Calculated properties

Compound & Space group & Method & Reflectivity (450 nm) [%] & Reflectivity (550 nm) [%] & Reflectivity (633 nm) [%] & Reflectivity (650 nm) [%] \\
\hline
Ni2IrSn4 & C2/m & r2SCAN meta-GGA & 46 & 51 & 52 & 52 \\
NiNb6As2 & P-62m & r2SCAN meta-GGA & 54 & 55 & 57 & 57 \\
Fe5Ge & P-3m1 & r2SCAN meta-GGA & 48 & 51 & 58 & 60 \\
Ir5WMg2B2 & P4/mbm & r2SCAN meta-GGA & 48 & 46 & 49 & 49 \\
In2AgY3 & P4/mmm & r2SCAN meta-GGA & 57 & 56 & 57 & 56 \\
Zr2Hf3Sb2 & C2/m & r2SCAN meta-GGA & 47 & 48 & 50 & 50 \\
Cu3AsSe2S2 & Fmm2 & r2SCAN meta-GGA & 36 & 32 & 31 & 31 \\
Au5As & P4/mmm & r2SCAN meta-GGA & 54 & 69 & 76 & 78 \\
Pd3Mg2 & P4/mmm & r2SCAN meta-GGA & 55 & 60 & 63 & 64 \\
Sn2Y5Ge2 & Cmce & r2SCAN meta-GGA & 38 & 42 & 45 & 45 \\
In2ZrSb & P4mm & r2SCAN meta-GGA & 57 & 61 & 63 & 63 \\
CuYAsO & P4/nmm & r2SCAN meta-GGA & 22 & 22 & 12 & 10 \\
SnZnPdRh & I-4m2 & r2SCAN meta-GGA & 44 & 39 & 45 & 47 \\
SnGaAu4 & C2/m & r2SCAN meta-GGA & 68 & 69 & 69 & 70 \\
BiAu2Sr2P & P-6m2 & r2SCAN+rVV10 & 46 & 49 & 46 & 46 \\
InTi2ZrC & P4/mmm & r2SCAN meta-GGA & 56 & 53 & 48 & 46 \\
InMg3La4 & R-3m & r2SCAN meta-GGA & 59 & 58 & 58 & 59 \\
Al2Ni4TaSc & P4/mmm & r2SCAN meta-GGA & 45 & 45 & 39 & 37 \\
Ag3Mg2Ge & P63/mmc & r2SCAN meta-GGA & 68 & 66 & 69 & 69 \\
RhCaAs & P213 & r2SCAN meta-GGA & 48 & 49 & 53 & 52 \\
AlPtPd & Pnma & r2SCAN meta-GGA & 52 & 59 & 59 & 59 \\
Zn3PdBa2Ge4 & P-4m2 & r2SCAN meta-GGA & 53 & 48 & 45 & 45 \\
In3Rh2Mg2 & C2/m & r2SCAN meta-GGA & 51 & 52 & 54 & 54 \\
GaPt2Ca & R-3m & r2SCAN meta-GGA & 54 & 57 & 61 & 61 \\
GaNi9Si2 & P4/mmm & r2SCAN meta-GGA & 64 & 68 & 69 & 69 \\
AlZn2Au4Cu & R-3m & r2SCAN meta-GGA & 64 & 66 & 69 & 70 \\
CaY2In & P4/mmm & r2SCAN meta-GGA & 43 & 46 & 58 & 60 \\
SrGa3Al & I4mm & r2SCAN meta-GGA & 60 & 57 & 58 & 58 \\
W2NbTaB4 & Pmm2 & r2SCAN meta-GGA & 47 & 53 & 54 & 56 \\
PtZr6Sb2 & P-62m & r2SCAN meta-GGA & 47 & 55 & 54 & 54 \\
Ni6Dy3Si2 & Im-3m & r2SCAN meta-GGA & 45 & 67 & 68 & 69 \\
Zr2ScYP4 & P2/m & r2SCAN meta-GGA & 41 & 35 & 32 & 31 \\